B2AlP2Sb in I-4m2 was studied in DFT-PBEsol, where its bulk modulus equals 110 GPa.
Within DFT-PBEsol, MoCr3 in Fm-3m, cubic is found to have a bulk modulus of 277 GPa.
AlTi3B in Pm-3m, cubic was studied in DFT-PBEsol, where its bulk modulus equals 137 GPa.
Within DFT-PBEsol, AlScAs2 in P-4m2, tetragonal is found to have a bulk modulus of 64 GPa.
AlInN2 in R-3m, rhombohedral ((0001)-plane biaxial strain: -1%) was studied in DFT-PBEsol, where its bulk modulus equals 229 GPa.
Within PET-OMAD-S (machine-learned potential), MgZn2-type Mg2Ba is found to have a bulk modulus of 21 GPa.
Within PET-OMAD-S (machine-learned potential), rock-salt HfC (P = 4 GPa) is found to have a bulk modulus of 247 GPa. When HfC (Fm-3m) at ambient pressure is measured, the bulk modulus is 241 GPa (298 K).
Within DFT-r2SCAN, Mo2AsB in P-6m2, hexagonal is found to have a bulk modulus of 232 GPa.